First-principles data

crystal; symmetry; functional; density of states at the Fermi level [per eV per atom]
CuPtPdTi; I-4m2; DFT (r2SCAN); 0.43